## CoSi2 in Fm-3m, fluorite phase, (110)[001] shear deformation with the remaining strain components free to relax
RPBE results
remark: past the first instability in r2SCAN
τ_true(γ = 38.5%): 16.7 GPa

## Ge in Fd-3m, ordered alloy with Zn on 1 of 16 Ge sites, neutral Ge15Zn cell of symmetry F-43m, in shear on (111) along [11-2], other stresses relaxed
RPBE results
τ_true(γ = 1.4%): 0.35 GPa
τ_true(γ = 3.5%): 0.85 GPa
τ_true(γ = 7%): 1.67 GPa
τ_true(γ = 10.5%): 2.47 GPa
τ_true(γ = 14%): 3.12 GPa
τ_true(γ = 17.5%): 3.68 GPa